{"compound": "SnRhZr", "space_group": "P-62m", "system": "r2SCAN-optimized geometry", "method": "r2SCAN + Boltzmann transport with a constant relaxation time", "remark": "this method missed its lab check on Hall coefficients for a constant mean free path; so anisotropic that a polycrystal's value can lie far from the mean", "ordinary Hall coefficient R0 at 295 K in a weak field parallel to a (negative for electron-like carriers) [×10⁻¹⁰ m³/C]": 11.2, "ordinary weak-field Hall coefficient at 295 K with the field along the c axis (negative for electron-like carriers) [×10⁻¹⁰ m³/C]": 21.8, "orientation-averaged normal Hall coefficient at 295 K (low field, negative for n-type conduction) [×10⁻¹⁰ m³/C]": 14.8}
{"compound": "amorphous multicomponent oxide with In, Ga and Zn cations in a mole ratio of 1:1:4", "system": "Zn atom (bonded to 4 O at 1.95 to 2.02 Å), pristine, quenched model 3", "method": "LAK on r2SCAN geometries", "remark": "such values missed their lab check; a learned potential made the glass", "electric quadrupole interaction constant C_Q(⁶⁷Zn) [MHz]": 16.8}
{"compound": "gas-phase reaction MoCl5 + cyclo[NHSiH2NHSiH2] → Mo(cyclo[NSiH2NHSiH2])Cl4 + HCl", "system": "second reactant: a molecular model of a silazane ring of two Si; surface modeled: silicon nitride", "method": "transition-state theory with Eckart tunneling on ωB97M-V//ωB97X-D3(BJ)", "remark": "not checked against measurements; a structure keeps a stray imaginary mode", "log10 of the ratio of reaction rate to collision rate at 100 °C in the high-pressure limit": -5.3, "log10 of the ratio of reaction rate to collision rate at 200 °C in the high-pressure limit": -5.4, "log10 of the ratio of reaction rate to collision rate at 300 °C in the high-pressure limit": -5.5, "log10 of the ratio of reaction rate to collision rate at 400 °C in the high-pressure limit": -5.6}
{"compound": "a-SiCN:H with 21 at.% H (modeled as Si46N32C26H28)", "system": "one Ne atom, at the diffusion bottleneck of one supercell, ring containing 11 Si, 5 C and 6 N, centred 1.83 Å from the nearest atom of the undistorted network, closest approach Ne···H 1.97 Å", "method": "r2SCAN on r2SCAN+rVV10 geometries", "remark": "not checked against measurements; the glass is a bond-switching model", "permeation activation energy EP (maximum along the most favorable pathway through the glass, measured from the free gas) [eV]": 0.33, "migration energy Em (deepest site to the peak of the lowest-barrier path across the glass) [eV]": 0.38}